Simulation summary

We ran G0W0@ωB97X-D3(BJ)//ωB97X-D3(BJ) on gaseous SiF2ClBr (name: bromochlorodifluorosilane) (remark: not checked against measurements) and found that its electron binding energy of occupied level 10, numbered downward from the highest with degenerate levels taken together is 20.1 eV, its electron binding energy of occupied level 11, numbered downward from the highest with degenerate levels taken together is 25.2 eV, its electron binding energy of occupied level 12, numbered downward from the highest with degenerate levels taken together is 26.5 eV and its electron binding energy of occupied level 13, numbered downward from the highest with degenerate levels taken together is 38.4 eV.